First-principles data

ZnWS4 in C2/c | rVV10 | volume per atom: 22.3 A^3/atom